First-principles data

PBEsol run on GaBAsSb (space group R3m, No. 160), biaxial ε_∥ = +0.8%, (0001) plane finished: out-of-plane strain ε_⊥ for the (0001) orientation = -0.291 %
PBEsol run on zinc silicon nitride (ZnSiN₂) (space group R-3m, No. 166), biaxial ε_∥ = +1.6%, (0001) plane finished: out-of-plane strain ε_⊥ for the (0001) orientation = -0.639 %
r2SCAN run on dibarium nitride (Ba₂N) (space group R-3m, No. 166), biaxial ε_∥ = +2.4%, (0001) plane finished: out-of-plane strain ε_⊥ for the (0001) orientation = -0.595 %
PBEsol run on BeZnSeTe (space group P3m1), +1.5% biaxial strain in the (0001) plane finished: out-of-plane strain ε_⊥ for the (0001) orientation = -0.656 %